r²SCAN gives Pd₄Pt₄Au (I4/mmm, tetragonal) a lightness in the CIE L*a*b* color space of 87, a CIE a* of 1, a CIELAB b* of 4 and a C* (CIELAB color) of 4. r²SCAN gives La₂Pd₄CuAl₃ (P4̄m2, tetragonal) a lightness in the CIE L*a*b* color space of 79, a CIE a* of 2, a CIELAB b* of 4 and a C* (CIELAB color) of 4. r²SCAN gives Y₂CH₂ (P3̄m1, trigonal) a lightness in the CIE L*a*b* color space of 62, a CIE a* of 3, a CIELAB b* of 10 and a C* (CIELAB color) of 11. r2SCAN+rVV10 predicts that RaInP (Pnma, orthorhombic) has a lightness in the CIE L*a*b* color space of 70, a CIE a* of -2, a CIELAB b* of -1 and a C* (CIELAB color) of 2. r²SCAN predicts that Ru₂AgZn₉ (P4/mmm, tetragonal) has a lightness in the CIE L*a*b* color space of 80, a CIE a* of 1, a CIELAB b* of 8 and a C* (CIELAB color) of 8. r²SCAN predicts that Sc₆PdTe₂ (P6̄2m, hexagonal) has a lightness in the CIE L*a*b* color space of 73, a CIE a* of 8, a CIELAB b* of 6 and a C* (CIELAB color) of 10. r²SCAN gives BaPt₄In₄ (P4₂/nmc, tetragonal) a lightness in the CIE L*a*b* color space of 82, a CIE a* of 0.00, a CIELAB b* of 8 and a C* (CIELAB color) of 8. r²SCAN gives CaSc₂Au₃ (P4/mmm, tetragonal) a lightness in the CIE L*a*b* color space of 68, a CIE a* of 15, a CIELAB b* of 3 and a C* (CIELAB color) of 15.